DFT results

[r2SCAN + T-matrix and Boltzmann transport] 4H-silicon carbide, phosphorus in an interstitial position (P_i), polytype 4H, defect charge +1, excl. free-carrier scattering, directional avg. (remark: this method missed its lab check on dopants that give free carriers; the defect's scattering is probably a little low; rough, as it's largely extrapolated to long waves): κph (T = 300 K, n_def = 1 × 10²¹ cm⁻³) = 61.9 W/m-K
[PBEsol (partly with r2SCAN force constants) + T-matrix and Boltzmann transport] α-alumina (No. 167), substitutional phosphorus impurity at the aluminum site (P_Al), 1E20 defects/cc, defect charge +2, free-carrier scattering off (remark: the same calculation in r2SCAN missed its lab check on dopants that give free carriers; the defect's scattering is probably a little low): phonon thermal conductivity normal to the c-axis at 300 K = 32.4 W/m-K, phonon thermal conductivity parallel to the c-axis at T = 300 K = 33.2 W/m-K
[r2SCAN + T-matrix and Boltzmann transport] aluminum nitride, substitutional phosphorus impurity at the aluminum site (P_Al), uncharged defects at 1E20/cm3, mean over crystal directions (remark: this method missed its lab check): phonon thermal conductivity at 300 K with mean free paths limited to 20 nm by boundary scattering = 27.4 W/m-K, phonon thermal conductivity at 300 K with mean free paths limited to 100 nm by boundary scattering = 54.9 W/m-K, phonon thermal conductivity at 300 K with mean free paths limited to 1000 nm by boundary scattering = 87.7 W/m-K
[HSE06 (partly with r2SCAN force constants) + T-matrix and Boltzmann transport] ZnInGaO4 (R3m), vacancy on Zn's site, ordered model, charge -2, no free-carrier scattering, 1e20 defects/cm³ (remark: the same calculation in r2SCAN missed its lab check on dopants that give free carriers; the defect's scattering is probably a little low; the real, disordered material conducts heat much less well; a lower structure may have been missed; this charge state may not be the stable one): phonon thermal conductivity normal to the c-axis at 300 K = 20.6 W/m-K, phonon thermal conductivity parallel to the c-axis at T = 300 K = 15.7 W/m-K
[PBEsol (partly with r2SCAN force constants) + T-matrix and Boltzmann transport] beta-Ga2O3 (C2/m), Li on Ga's site, tetrahedral Ga site, charge -2, no free-carrier scattering, averaged over directions (remark: the same calculation in r2SCAN missed its lab check on dopants that give free carriers; the defect's scattering is probably a little low; the change in the bonds probably reaches beyond the atoms calculated): phononic thermal conductivity at 300 K with 1 × 10¹⁷ defects per cubic centimeter = 17.0 W/m-K, κL at 300 K with 1 × 10¹⁸ defects/cm³ = 16.9 W/m-K, lattice thermal conductivity κl (300 K, 1e19 defects/cm³) = 16.7 W/m-K, lattice thermal conductivity at 300 K for a defect concentration of 1 × 10²⁰ cm⁻³ = 15.0 W/m-K, κph (T = 300 K, n_def = 1 × 10²¹ cm⁻³) = 9.19 W/m-K